At the r2SCAN+rVV10 level, La₂Y₂CBi₂ (space group I4/mmm) shows a density of states at the Fermi level of 0.76 per eV per atom. At the DFT-r2SCAN level, Ni5CuGa2 (space group Pbam) shows a density of states at the Fermi level of 0.65 per eV per atom. At the DFT-r2SCAN level, Ti₂RuAl (space group P4/mmm) shows a density of states at the Fermi level of 0.69 per eV per atom. According to DFT-r2SCAN, YScAg₂Sn₂ (space group P3m1) has a density of states at the Fermi level of 0.15 per eV per atom.